the gas-phase ligand exchange TaI5 + SiCl4 → TaClI4 + SiCl3I / ωB97X-D3(BJ) / entropy of reaction at 298 K and 1 bar 22.5 J/(mol K) / ΔZPE_rxn -0.4 kJ mol⁻¹
the gas-phase ligand exchange ReCl5 + BH3 → ReHCl4 + BH2Cl / ωB97X-D3(BJ) / entropy of reaction at 298 K and 1 bar 32.7 J/(mol K) / ΔZPE_rxn 3.6 kJ mol⁻¹
gas-phase abstraction Co(N,N,N',N'-tetramethylethylenediamine)Cl2 + NH2 → Co(CH3N(CH2)CH2CH2N(CH3)CH3)Cl2 + NH3, tmeda: tetramethylethylenediamine / ωB97X-D3(BJ) (remark: spin-contaminated) / entropy of reaction at 298 K and 1 bar -8.6 J/(mol K) / ΔZPE_rxn 7.8 kJ mol⁻¹
gas-phase reaction HfF(OMe)3 → Hf(OMe)3 + F / PBE0-D3(BJ) (remark: not checked against measurements) / reaction entropy at 298 K and 1 bar 152 J/(mol K)
gas-phase abstraction Pt(CH3)3Cp + O → Pt(CH2)(CH3)2Cp + OH / ωB97X-D3(BJ) / entropy of reaction at 298 K and 1 bar 29.8 J/(mol K) / ΔZPE_rxn -14.8 kJ mol⁻¹
gas-phase reaction Hf(CH3)2Cp2 + SiH3NHSiH3 → Hf(N(SiH3)2)(CH3)2Cp + CpH, second reactant: a molecular model of an imide bridge; surface modeled: silicon nitride / ωB97X-D3(BJ) / entropy of reaction at 298 K and 1 bar 28.1 J/(mol K)
gas-phase reaction TiF(OMe)3 → Ti(OMe)3 + F / PBE0-D3(BJ) / reaction entropy at 298 K and 1 bar 155 J/(mol K)
the gas-phase ligand exchange CuI + AlH(CH3)2 → CuH + Al(CH3)2I / ωB97X-D3(BJ) / entropy of reaction at 298 K and 1 bar -8.8 J/(mol K) / ΔZPE_rxn -3.5 kJ mol⁻¹
ligand redistribution ZrH2F2(g) + AlH3(g) → ZrH3F(g) + AlH2F(g) / ωB97X-D3(BJ) / entropy of reaction at 298 K and 1 bar 7.4 J/(mol K) / ΔZPE_rxn 0.5 kJ mol⁻¹
reaction of MoO2(OH)Cl with H2O to form MoO2(OH)2 and HCl in the gas phase / ωB97X-D3(BJ) / entropy of reaction at 298 K and 1 bar -10.6 J/(mol K) / ΔZPE_rxn -7.3 kJ mol⁻¹
gas-phase protonolysis of MeCpPtMe3 by N2H4, giving Pt(NH2NH)(CH3)3 and MeCpH, MeCpH: 1-methylcyclopentadiene / ωB97X-D3(BJ) / entropy of reaction at 298 K and 1 bar 20.8 J/(mol K)